DFT results

At the r2SCAN+U level, orthorhombic vanadium(III) oxyfluoride in Pmn2$_1$, No. 31 shows a theoretical density of 4.33 g/cc and a ΔE vs. competing phases of -31 meV atom⁻¹. In the lab, VOF (rutile, P42/mnm) shows a density of 4.46 g/cm³ (directly observed density). At the r2SCAN+rVV10 level, tetragonal As$_4$CdSi$_2$Zn in I-42m, No. 121 shows a theoretical density of 4.93 g/cc and a cohesive energy E$_c$ of 3.26 eV/atom. According to r2SCAN+rVV10, tetragonal potassium lithium tantalum sulfide (KLi$_2$TaS$_4$) in I-42m, No. 121 has a theoretical density of 3.23 g/cc, a ΔE vs. competing phases of 36 meV atom⁻¹ and a cohesive energy E$_c$ of 4.49 eV/atom. According to r2SCAN+rVV10, monoclinic F$_4$Li$_8$O$_5$Ta$_2$ in P2/m, No. 10 has a theoretical density of 5.81 g/cc, a ΔE vs. competing phases of 72 meV atom⁻¹ and a cohesive energy E$_c$ of 5.23 eV/atom. At the DFT (r2SCAN) level, cubic ZrTc$_2$ intermetallic in Fd-3m, No. 227 shows a theoretical density of 9.35 g/cc, a ΔE vs. competing phases of 25 meV atom⁻¹, a cohesive energy E$_c$ of 6.40 eV/atom and an electronic density of states at the Fermi level N(E$_F$) of 1.18 per eV per atom. At the DFT-PBEsol level, CaZnGa in P-6m2 shows a theoretical density of 4.75 g/cc and an electronic density of states at the Fermi level N(E$_F$) of 0.37 per eV per atom. According to r2SCAN+rVV10, monoclinic AlCsS$_4$Si in C2, No. 5 has a theoretical density of 2.27 g/cc and a cohesive energy E$_c$ of 4.30 eV/atom. At the r2SCAN+rVV10 level, trigonal thallium actinium tin chloride (TlAcSnCl$_6$) in P3, No. 143 shows a theoretical density of 5.18 g/cc, a ΔE vs. competing phases of -1 meV atom⁻¹ and a cohesive energy E$_c$ of 3.95 eV/atom.